Calculated properties

Q: What does DFT (LDA) give for GaNi₂Ti (P4/mmm) ((001) in-plane biaxial strain of -0.8%)?
A: The density of electronic states g(E) within roughly 0.2 eV on either side of the Fermi level is 0.823 states/eV per atom and the mean Fermi velocity ⟨vF⟩ is 2.780 10⁵ m/s.

Task: estimate the DFT-r2SCAN result for Mo₃W₂Nb₃ (Immm) ((001) in-plane biaxial strain of +2%).
Answer: density of electronic states g(E) within roughly 0.2 eV on either side of the Fermi level 0.465 states/eV per atom, strain-induced change in total energy 15.46 meV atom⁻¹ and mean in-plane stress σ∥ (positive = tensile) 7.143 GPa

Task: estimate the DFT-r2SCAN result for Ga₃Sr₄Ge (Pmm2).
Answer: density of electronic states g(E) within roughly 0.2 eV on either side of the Fermi level 0.669 states/eV per atom

Q: What does LAK give for HfScN (P6̄m2) (under an applied pressure of 7.5 GPa)?
A: The density of electronic states g(E) within roughly 0.2 eV on either side of the Fermi level is 0.328 states/eV per atom.

Q: What does r2SCAN+D3(BJ) give for Al₃BN₂Sb₂ (Pm)?
A: The density of electronic states g(E) within roughly 0.2 eV on either side of the Fermi level is 0.232 states/eV per atom.

Task: estimate the HLE17 result for B11 TiAg (P4/nmm) (+1.6% uniaxial strain along [110]).
Answer: density of electronic states g(E) within roughly 0.2 eV on either side of the Fermi level 0.762 states/eV per atom

Task: estimate the DFT-PBEsol result for NiTa₄ (I4/m).
Answer: density of electronic states g(E) within roughly 0.2 eV on either side of the Fermi level 1.065 states/eV per atom

Q: What does DFT (LDA) give for Zr₂TiSe₃Te₃ (P3m1) (with the lattice vectors of HfZr₂Se₃Te₃)?
A: The density of electronic states g(E) within roughly 0.2 eV on either side of the Fermi level is 0.366 states/eV per atom.

Task: estimate the r2SCAN+rVV10 result for CdSn₂S₃ (I4/mmm).
Answer: density of electronic states g(E) within roughly 0.2 eV on either side of the Fermi level 0.045 states/eV per atom

Q: What does AM05 give for Ni₆MnZr (P4/mmm)?
A: The density of electronic states g(E) within roughly 0.2 eV on either side of the Fermi level is 0.874 states/eV per atom, the spin polarisation of the electronic states near the Fermi level is -15.37 % and the largest on-site spin moment is 3.299 μB.

Task: estimate the r2SCAN-L result for Ga₂Pt₂ScIn (P3̄m1).
Answer: density of electronic states g(E) within roughly 0.2 eV on either side of the Fermi level 0.454 states/eV per atom

Task: estimate the DFT (LDA) result for Ni₂ZrSi₂ (I4/mmm).
Answer: density of electronic states g(E) within roughly 0.2 eV on either side of the Fermi level 0.575 states/eV per atom